formula & symmetry & system & method & result \\
\hline
BaSrPtZn & R3m & - & r2SCAN+rVV10 & exfoliation energy (E$_{exf}$) 39.1 meV/Å^2; energy per atom required to isolate a layer from the bulk 167 meV atom⁻¹; monolayer density of states at the Fermi level 0.83 per eV per atom; vacuum level difference between the two sides of the monolayer 0.10 eV; monolayer total magnetic moment 0.19 μB per formula unit \\
P2O3 & P21 & layer: kind 1 of 2 & r2SCAN+rVV10 & exfoliation energy (E$_{exf}$) 14.8 meV/Å^2; energy per atom required to isolate a layer from the bulk 52 meV atom⁻¹; exfoliation energy of the unrelaxed monolayer 17.8 meV/Å^2; monolayer IP 6.58 eV \\
YAsOSe2 & P4/nmm & - & r2SCAN+rVV10 & exfoliation energy (E$_{exf}$) 30.1 meV/Å^2; energy per atom required to isolate a layer from the bulk 44 meV atom⁻¹; monolayer IP 5.34 eV; E$_{vac}$ − E$_{CBM}$ (monolayer) 5.27 eV; layer thickness between outermost atomic planes 11.01 Å \\
Sn$_{2}$Te$_{2}$Se & R$\bar{3}$m & - & r2SCAN+rVV10 & exfoliation energy (E$_{exf}$) 21.4 meV/Å^2; energy per atom required to isolate a layer from the bulk 64 meV atom⁻¹; exfoliation energy for a more favorable stacking order 23.2 meV/Å^2; monolayer density of states at the Fermi level 0.44 per eV per atom; monolayer work function 4.89 eV \\